Simulation summary

Ga4Al2P3As3 (P3m1) / RPBE / effective mass of electrons: 0.16 m₀
orthorhombic LiH$_{2}$OCl (#63), +1.5% (100) biaxial strain, out-of-plane dimension fixed / GGA-PBE / effective mass of electrons: 0.48 m₀